Computed values

At the r2SCAN+rVV10 level, Ag4 Au1 Ni1 [P4/mmm, #123] (in the unit cell of Rh4NiAu) shows a calculated Eg of 0.00 eV.